Simulation summary

## pristine MgO(100), F atom (bonded to Mg of the surface; one of 2 alike) of reacted NF3 (split into FN (on Mg and O) and 2 × F (on Mg)), areal coverage of 0.71 per square nanometer
r2SCAN ΔSCF on r2SCAN+rVV10 geometries results
remark: not checked against measurements; other products may be lower
initial-state contribution to the F 1s core-level shift relative to F bonded to N in gas-phase NF3: -5.71 eV

## MoSi2(110) surface step SiH2I2(a) → SiH2I(a) + I(a) (tetragonal phase, Mo/Si-terminated)
harmonic transition-state theory on RPBE//rev-vdW-DF2 results
remark: it probably has a faster way to split; further bonds break past the saddle
log10(k1/s⁻¹), forward step, T = 200 °C: 10.6
log10(k1/s⁻¹), forward step, T = 300 °C: 10.9
log10(k1/s⁻¹), forward step, T = 400 °C: 11.1
log10 kb (s⁻¹ per site, unit coverages) at 300 °C: 9.1
common logarithm of the reaction probability per molecule striking the surface from the gas at 300 °C: 0.0

## hydroxylated anatase TiO2(001), with 4.7 terminal OH per nm², O atom (in HO2; bonded to H and O, and to Ti of the surface; donating an H bond to O) of the adsorbed product of the step OH* + H2O2 → OOH* + H2O, coverage 0.78 per nm²
r2SCAN ΔSCF on r2SCAN+rVV10 geometries results
remark: not checked against measurements; the real surface's full reconstruction is left out; the product may have lower forms
initial-state effect on the oxygen 1s binding-energy shift with respect to O bound to H and O in gas-phase H2O2: 1.41 eV

## oxygen vacancy in amorphous indium–gallium–tin oxide (In:Ga:Sn atomic ratio 4:1:1), 22 sampled electron trap sites, EF at the CBM
DD-PBE0 results
remark: a learned potential made the glass; not checked against measurements
fraction of sites for which q = +2 is the stable charge state: 77 %
fraction of sites for which q = 0 is the stable charge state: 23 %